First-principles data

Compound, Symmetry, Functional, ΔHf [eV atom⁻¹]
orthorhombic Mg3SSe2, "Imm2, #44", LDA, -1.35
InAlAsSb, Pmm2, PBE, -0.22